Simulation summary

DFT-PBE run on orthorhombic LaAsO3 (No. 62) finished: average volume per atom = 15.1 A^3/atom